Simulation summary

Ca2PdSn2 [C2/m] was studied in DFT (r2SCAN), where its second-order elastic constant C11 equals 92.3 GPa, its second-order elastic constant C12 equals 33.1 GPa, its second-order elastic constant C13 equals 40.6 GPa, its second-order elastic constant C22 equals 103 GPa, its second-order elastic constant C23 equals 42.7 GPa and its second-order elastic constant C33 equals 89.4 GPa.